Computed values

- cubic BAs [F-43m], interstitial F, charge -1: r²SCAN F–As distance to the 4 nearest As neighbors 2.13 Å, k_stretch(F–As) for the 4 nearest As atoms 2.9 eV/Å², F–B distance to the 6 nearest B neighbors 2.45 Å, k_stretch(F–B) for the 6 nearest B atoms 2.5 eV/Å²